First-principles data

1. monoclinic Fe2Pt3Ni (space group #12): DFT-PBEsol average distance from the Pt site to its 12 nearest neighbors 2.659 Å